PdCo5 in P-6m2 / mBEEF / density of states within about 0.4 eV of the Fermi level 0.782 states/eV per atom / spin polarisation near the Fermi level -64.81 % / largest spin moment on one atom 1.874 μB
MgAu2Al in P63/mmc / PBEsol+D3(BJ) / density of states within about 0.4 eV of the Fermi level 0.203 states/eV per atom
ordered RhAl0.5In0.5 in Fm-3m, (1,1) superlattice / DFT-PBEsol / volume 15 Å³ per atom
BSiGeAs in P-4, (2,2) superlattice / DFT-PBEsol / density of states within about 0.4 eV of the Fermi level 0.060 states/eV per atom